Within RPBE, the bromine interstitial (Br_{i}) in Ni [Fm-3m, #225] (ferromagnetic, another low site, Br next to 7 Ni, 1.52 Å from the nearest ideal Ni site) is found to have a shortest Br-Ni distance of 2.13 Å.